First-principles data

Formula; Symmetry; System; Theory; Quadrupole coupling eQVzz/h of ⁶⁹Ga [MHz]; Net spin on the atom (in its Voronoi cell) [electrons]
wurtzite GaN; P63mc; Sc on Ga's site next to a vacancy of Ga, charge -1, spin 1, about Cs symmetry, nucleus: Ga with 4 N at 1.92 to 1.95 Å, 1.92 Å from the atom with the most spin, mean of 2 alike; DD-PBE0 on HSE06 geometries; 11.7; -0.005